Computed values

compound & symmetry & method & perceptual lightness L* & CIE a* & CIELAB b* (+ yellow, − blue) & C* (CIELAB color) \\
\hline
tetragonal ScZrZn & No. 107 & r2SCAN & 79 & 3 & -1 & 3 \\
orthorhombic Ru3Ir & No. 25 & r2SCAN & 87 & -2 & -2 & 3 \\
ScBC & Immm & r2SCAN & 78 & 1 & 1 & 2 \\
orthorhombic La2RhIr & No. 38 & r2SCAN & 82 & -2 & 2 & 3 \\
orthorhombic CaY5Ag6 & No. 65 & r2SCAN & 69 & 12 & 3 & 12 \\
Y6P2NS3 & C2/m & r2SCAN & 40 & 20 & -20 & 29 \\
Sc2Ni3IrSi4 & P-4m2 & r2SCAN & 74 & 1 & -1 & 2 \\
hexagonal Ti3MnPd2Al3 & No. 189 & r2SCAN & 79 & 0.00 & 4 & 4 \\
rhombohedral Mg4RhPd2Au & No. 166 & r2SCAN & 83 & 1 & 8 & 8 \\
hexagonal YScZn4 & No. 191 & r2SCAN & 76 & 3 & 9 & 10 \\
orthorhombic TaAlB4 & No. 71 & r2SCAN & 74 & 2 & 3 & 4 \\
orthorhombic Nb3InC & No. 63 & r2SCAN & 76 & 2 & 0.00 & 2 \\
PtInGe & R-3m & r2SCAN & 77 & 4 & -4 & 6 \\
monoclinic Hf4ZnAl & No. 12 & r2SCAN & 79 & 0.00 & -2 & 2 \\
tetragonal ZrPd2Pt5 & No. 139 & r2SCAN & 85 & 1 & 9 & 9 \\
monoclinic ScZrSe3 & No. 12 & r2SCAN & 60 & -4 & -8 & 9 \\
HfAuZn2 & Cmcm & r2SCAN & 79 & -2 & 1 & 2 \\
tetragonal Pd5BiTe & No. 123 & r2SCAN & 77 & 2 & 9 & 9 \\
AgPtO3 & R-3 & r2SCAN & 51 & -4 & -15 & 16 \\
tetragonal Ba2Ag3InSn4 & No. 115 & r2SCAN & 76 & -1 & -1 & 1 \\
Y5CuAg4 & P4/mmm & r2SCAN & 70 & 7 & 7 & 10 \\
Ni4RhCu4 & I4/mmm & r2SCAN & 84 & 2 & 5 & 5 \\
orthorhombic SrMgPtGa2 & No. 44 & r2SCAN & 84 & -4 & 9 & 10 \\
tetragonal BaMg9Ga2 & No. 141 & r2SCAN & 89 & 0.00 & -2 & 2 \\
1T-LiTiS2 & P-3m1 & r2SCAN & 56 & -6 & -8 & 10 \\
TmNiGe & Pnma & r2SCAN & 73 & 2 & 6 & 6 \\
tetragonal LaNi2GeP & No. 129 & r2SCAN & 72 & -2 & 5 & 5 \\
orthorhombic YZrGa4 & No. 71 & r2SCAN & 75 & 1 & 0.00 & 1 \\
rhombohedral Ca2Cu15Al2 & No. 166 & r2SCAN & 86 & 1 & 5 & 5 \\
Sn5Te6 & C2/m & r2SCAN+rVV10 & 82 & 6 & 1 & 6 \\
orthorhombic TaCo & No. 62 & r2SCAN & 80 & 0.00 & 2 & 2 \\
monoclinic Zr5MoN6 & No. 12 & r2SCAN & 88 & -1 & 4 & 4 \\